DFT results

Task: estimate the r2SCAN meta-GGA result for Y3Sb2As (space group Immm).
Answer: calculated band gap 0.00 eV

Task: estimate the PBE+D3(BJ) result for Te2W (space group Pmn21, No. 31).
Answer: density of states within about 0.4 eV of the Fermi level 0.292 states/eV per atom

Q: What does DFT-LDA give for ordered Si2.5Ge1.5C (space group I-4m2, No. 119)?
A: The density of states within about 0.2 eV of the Fermi level is 0.130 states/eV per atom.

Task: estimate the DFT (PBEsol) result for the (10-10) surface of AlN (10.8 Å thin film).
Answer: ionization energy 5.70 eV
In the lab, AlN (P63mc) shows an ionisation energy of 9.5 eV (air-exposed epitaxial film, unchanged after sputter and anneal, synchrotron ARUPS).